| Compound | System | Theory | Remark | Interlayer shear mode frequency in the rigid-layer approximation [cm-1] | Rigid-layer breathing mode frequency [cm-1] |
|---|---|---|---|---|---|
| a bilayer of PtSSe (Se-Pt-S from the bottom) on PtSSe (S-Pt-Se from the bottom) in AbC AbC stacking | sites lettered from the bottom, anions in capitals | optB86b-vdW | not checked against measurements | 20.6 | 22.6 |
| bilayer of HfSSe (Se-Hf-S from the bottom) on HfSSe (S-Hf-Se from the bottom) in AbC BcA stacking | sites lettered from the bottom, anions in capitals | rev-vdW-DF2 | not checked against measurements | 9.8 | 28.4 |